DFT results

crystal; symmetry; system; functional; calculated lowest direct band-gap energy E_dir [eV]
CsAgAu2Se2; C2/m; -; PBEsol; 1.800
monoclinic CuAl2S3I; Cm, No. 8; +1.5% uniaxial strain parallel to [100]; HSE03; 2.630